## Pd15AuBi4 (space group P4/mmm, #123)
DFT (r2SCAN) results
unscreened plasma energy of free electrons: 2.42 eV
least unscreened plasma energy over polarisations: 1.88 eV
plasmonic quality −ε1/ε2 at 633 nm: 0.25
sunlight absorbed by an opaque piece: 36 %
daylight through a 10 nm film: 15 %
width of hyperbolic range: 0.00 eV

## Ba2RhZrO6 (space group Fm-3m, #225)
DFT (r2SCAN) results
site moments (Rh): 0.49 μB
site moments (O): 0.07 μB

## Zr3Au2 (space group P4/mmm, #123)
DFT (r2SCAN) results
absorption of a small sphere in water (400 to 700 nm): 22 μm²/μm³
absorption of a small sphere in water (700 to 1350 nm): 4.8 μm²/μm³

## Cs4La3PuTe8 (space group R-3m, #166)
r²SCAN+rVV10 shifted to the HSE06 gap results
refractive index at 589 nm (across c): 2.62
refractive index at 589 nm (along c): 2.40

## TlCd2SbO6 (space group R3, #146)
r²SCAN shifted to the HSE06 gap results
computed onset above band gap: 0.71 eV
onset of direct absorption at 10 per μm: 2.95 eV
direct absorption at 589 nm: 0.75 per μm
efficiency of an ideal solar cell 0.5 μm thick by direct absorption: 16.1 %

## CsRbAgF4 (space group Cmcm, #63)
DFT (r2SCAN) results
volume: 20.0 Å³/atom

## ordered Cs0.75Rb0.25O2 (space group I-42m, #121)
r²SCAN+rVV10 results
electrons per atom (filled shells, Cs 5p): 5.9
band centre from the valence band top (filled shells, Cs 5p): -8.10 eV
electrons per atom (filled shells, Rb 4p): 6.0
band centre from the valence band top (filled shells, Rb 4p): -11.11 eV
electrons per atom (filled shells, O 2p): 4.3
band centre from the valence band top (filled shells, O 2p): -4.31 eV

## HfCuSiAs (space group P4/nmm)
DFT (r2SCAN) results
electrons per atom (filled shells, Hf 5d): 3.2
band centre from the Fermi level (filled shells, Hf 5d): -3.40 eV
electrons per atom (filled shells, Cu 3d): 9.7
band centre from the Fermi level (filled shells, Cu 3d): -3.75 eV
electrons per atom (filled shells, Si 3p): 2.8
band centre from the Fermi level (filled shells, Si 3p): -4.00 eV

## C4H2CoN2O5S (space group P2_1, #4)
r²SCAN+rVV10 results
mean field temperature: 35 K
Curie Weiss temperature: -31 K
magnon bandwidth: 2.9 meV
fastest magnon speed: 0.74 km/s
slowest magnon speed: 0.33 km/s

## Mg3Rh2PdIn3 (space group P-62m, #189)
DFT (r2SCAN) results
volume: 17.7 Å³/atom

## HTeO3 (space group Pna2_1, #33)
r²SCAN+rVV10 results
formation energy: -1.09 eV/atom

## BaMgPtGe2 (space group I-4m2, #119)
DFT (r2SCAN) results
electrons per atom (filled shells, Ba 5p): 6.0
band centre from the Fermi level (filled shells, Ba 5p): -13.08 eV
electrons per atom (filled shells, Pt 5d): 9.1
band centre from the Fermi level (filled shells, Pt 5d): -3.00 eV
electrons per atom (filled shells, Ge 4s): 1.6
band centre from the Fermi level (filled shells, Ge 4s): -8.32 eV

## Ni8Ir (space group I4/mmm)
DFT (r2SCAN) results
remark: metallic, and in good metals electrons carry most of the heat
electronic thermal conductivity by Wiedemann Franz at 300 K (PBEsol): 130 W/(m K)
bulk over shear modulus: 2.08
longitudinal sound speed: 5.85 km/s
transverse sound speed: 3.17 km/s
mean sound speed: 3.53 km/s
Debye temperature: 473 K
minimum lattice thermal conductivity: 1.4 W/(m K)

## SrYScTe4 (space group P2/m, #10)
r²SCAN+rVV10 results
electron effective mass: 0.48 m_e

## Rb2UPuSe4 (space group P2/m)
r²SCAN+rVV10 results
formation energy: -1.73 eV/atom

## Fr2LiAcBr6 (space group Fm-3m, #225)
r²SCAN + SOC results
r2SCAN gap with the coupling: 4.84 eV

## HfTaMo (space group Imma, #74)
DFT (r2SCAN) results
remark: metallic, and in good metals electrons carry most of the heat
bulk over shear modulus: 2.90
longitudinal sound speed: 4.49 km/s
transverse sound speed: 2.18 km/s
mean sound speed: 2.45 km/s
Debye temperature: 275 K
minimum lattice thermal conductivity: 0.70 W/(m K)

## Ca2MgZnBi4 (space group I-4m2, #119)
r²SCAN+rVV10 results
bulk modulus: 40 GPa

## Y2MgIr4Ge3 (space group P-4m2, #115)
DFT (r2SCAN) results
volume: 18.0 Å³/atom

## Rb2BaMgCl6 (space group P2_1/c, #14)
r²SCAN+rVV10 results
mean Bader basin volume (Rb): 28.7 Å³
mean Bader basin volume (Ba): 26.7 Å³
mean Bader basin volume (Mg): 5.6 Å³
mean Bader basin volume (Cl): 35.4 Å³

## C6H2CdN2O4 (space group P21/c)
hybrid DFT (HSE06) results
computed least direct gap: 3.76 eV
computed band gap with spin-orbit coupling: 3.62 eV

## Sr6Ni2Ag (space group Immm, #71)
DFT (r2SCAN) results
volume: 35.0 Å³/atom

## Y3Pd2Au (space group P4/mmm, #123)
DFT (r2SCAN) results
unscreened plasma energy of free electrons: 5.50 eV
least unscreened plasma energy over polarisations: 4.97 eV
lowest plasmon: 11.32 eV
plasmonic quality −ε1/ε2 at 633 nm: 0.89
sunlight absorbed by an opaque piece: 38 %
daylight through a 10 nm film: 57 %

## Y2Cr4Si3C3 (space group C2/c, #15)
DFT (r2SCAN) results
states at the Fermi level: 0.20 per eV per atom